Calculated properties

| Compound | Symmetry | Case | Method | Result | experiment |
|---|---|---|---|---|---|
| monoclinic Cs2PdO2 | C2/m | no spin | r2SCAN+rVV10 | ρ_calc 6.44 g/cm^3; atomisation energy per atom 3.43 eV atom⁻¹ | - |
| orthorhombic La2Pt2Sb | Cmmm | - | r2SCAN | ρ_calc 10.39 g/cm^3; E_hull (compound itself excluded from the hull) 44 meV atom⁻¹; atomisation energy per atom 5.62 eV atom⁻¹; total density of states (TDOS) at EF 0.51 per eV per atom | - |
| monoclinic CsBr2F | Cm | - | r2SCAN+rVV10 | ρ_calc 3.72 g/cm^3; atomisation energy per atom 2.64 eV atom⁻¹ | - |
| hexagonal TiMnSi | P-62m | - | r2SCAN | ρ_calc 5.08 g/cm^3; E_hull (compound itself excluded from the hull) -108 meV atom⁻¹; atomisation energy per atom 4.86 eV atom⁻¹; total density of states (TDOS) at EF 0.44 per eV per atom | - |
| Na3CuSeCl2 | P4/nmm | - | r2SCAN+rVV10 | ρ_calc 3.28 g/cm^3; E_hull (compound itself excluded from the hull) 26 meV atom⁻¹; atomisation energy per atom 3.36 eV atom⁻¹ | - |
| alpha-nickel(II) sulfide | P63/mmc | - | r2SCAN | ρ_calc 5.37 g/cm^3; E_hull (compound itself excluded from the hull) -24 meV atom⁻¹; atomisation energy per atom 4.29 eV atom⁻¹ | density = 5.5 g/cm³ (NiAs type); NiS (millerite, R3m): cohesive energy = 4.12 eV per atom |
| tetragonal CeCo4B4 | P42/nmc | - | PBE | ρ_calc 7.79 g/cm^3; E_hull (compound itself excluded from the hull) 10 meV atom⁻¹; atomisation energy per atom 5.96 eV atom⁻¹; total density of states (TDOS) at EF 0.78 per eV per atom | - |
| monoclinic CeMg5As4 | C2/m | - | PBE | ρ_calc 4.04 g/cm^3; E_hull (compound itself excluded from the hull) 50 meV atom⁻¹; atomisation energy per atom 3.08 eV atom⁻¹; total density of states (TDOS) at EF 0.68 per eV per atom | - |